First-principles data

r²SCAN+D3(BJ)+SOC gives a neutral Te vacancy (site 2 of 7) in Cd2Hg3Zn2Te7 [Cm] (42-atom cell, from the pure elements) (remark: doubtful: it includes the strain energy of another functional's geometry) a formation energy E_f of 1.64 eV.